DFT results

HSE06 on r²SCAN geometries run on amorphous oxide with a metal composition of In:Ga:Zn = 1:4:1, O atom (bonded to 3 Ga; 3.17 Å from the defect) at an O vacancy holding two H (charge +2; as one H on metal and a hydroxyl; the missing O was bonded to 2 Ga and 1 Zn; nearest metals Ga at 1.9 Å, Ga at 2.2 Å, Zn at 2.6 Å, Ga at 3.0 Å and Ga at 3.6 Å) (remark: such values missed their lab check; a learned potential made the glass) finished: ¹⁷O QCC (C_Q) = 4.84 MHz
harmonic transition-state theory on r²SCAN+rVV10//rev-vdW-DF2 run on cleavage of Al(C2H5)2F* into Al(C2H5)2* + F* on a D0₂₃ ZrAl3(110) slab terminated by Al (remark: the same calculation in rev-vdW-DF2 missed its lab check on barriers; a reactant or product has no intact minimum) finished: log10 k_fwd (s⁻¹) at 200 °C = 7.4, log10 k_fwd (s⁻¹) at 300 °C = 8.3, log10 k_fwd (s⁻¹) at 400 °C = 9.0, log10 of the reaction probability per incident gas molecule at 300 °C = 0.0
transition-state theory with Eckart tunneling on ωB97M-V//ωB97X-D3(BJ) run on gas-phase insertion WH2Cp2 + SiF2 → WH(SiHF2)Cp2 (remark: this method missed its lab check on rates; may be far slower at low pressure) finished: log₁₀ of the second-order rate constant (cm³ molecule⁻¹ s⁻¹) in the infinite-pressure limit at 100 °C = -30.3, log₁₀ of the second-order rate constant (cm³ molecule⁻¹ s⁻¹) in the infinite-pressure limit at 200 °C = -27.1, log₁₀ of the second-order rate constant (cm³ molecule⁻¹ s⁻¹) in the infinite-pressure limit at 300 °C = -24.9, log₁₀ of the second-order rate constant (cm³ molecule⁻¹ s⁻¹) in the infinite-pressure limit at 400 °C = -23.4
r2SCAN run on O vacancy with added H and F near the a-Al2O3/a-InGaZnO4 interface, 5.1 Å into the a-Al2O3 from interface 1 (remark: one site in one model; a nearby site is lower; a lower state of another sort isn't counted; a lower structure may be missing; not checked against measurements) finished: ΔEb (positive if bound) vs. free H and F atoms, charge +2 in both initial and final states = 9.20 eV, binding energy of H and F relative to the free atoms (positive = bound), Fermi energy at the VBM of amorphous InGaZnO4 = 9.20 eV, E_bind (positive = bound) referenced to single H and F atoms in vacuum, EF = (E_VBM + E_CBM)/2 of a-InGaZnO4 = 9.20 eV, H+F co-passivation binding energy relative to one free atom of each (positive if bound), EF = E_VBM + Eg of amorphous InGaZnO4 = 9.20 eV
HISS run on wurtzite gallium(III) nitride in P63mc, no. 186, Li–B defect pair (Li_Ga–B_Ga), total spin moment of 0 μB in the 0 charge state and 1 μB in the -1 charge state (remark: the same atoms are lower as another defect; a lower electronic state was found; one vibration describes it poorly; such values missed their lab check) finished: mean number of phonons emitted (Huang–Rhys factor) on relaxing in charge state 0 from the charge -1 geometry = 32, ħω_eff, charge state q = 0, along the 0/-1 configuration coordinate = 56 meV, ħω_eff, charge state q = -1, along the 0/-1 configuration coordinate = 57 meV
r2SCAN run on amorphous oxide with a metal composition of In:Ga:Zn = 4:1:1, Zn atom (bonded to 4 O; 3.94 Å from the defect) at an O vacancy (charge +2; the missing O was bonded to 2 In and 1 Ga; nearest metals In at 2.5 Å, Ga at 2.6 Å, In at 2.6 Å, In at 3.2 Å and In at 3.5 Å) (remark: such values missed their lab check; a learned potential made the glass) finished: C_Q (e²qQ/h) of ⁶⁷Zn = 7.7 MHz, quadrupolar asymmetry = 0.46
HISS run on 2H-tungsten diselenide, W vacancy, spin magnetic moments of 2 and 3 μB in charge states 0 and -1, respectively, metastable in charge state 0 (remark: the spin is unsure; such values missed their lab check) finished: 0 K emission peak width (FWHM) for capture of a VBM hole by the -1 charge state = 0.05 eV
r²SCAN+rVV10 run on clean Ge(111) 2×2 surface with Ge adatoms, reaction Si(SiH3)4(g) → Si(SiH3)3* + SiH3* (dissociative adsorption; Si(SiH3)3 goes to the Ge adatom and SiH3 to the Ge rest atom) at an adatom and the nearest rest atom (bare Ge and bare Ge), surface cell area 1.66 nm² finished: bond length d_Si–Ge in the reaction product (shorter of two new bonds) = 2.38 angstrom, R_Si–Ge (product, longer of two bonds formed) = 2.40 angstrom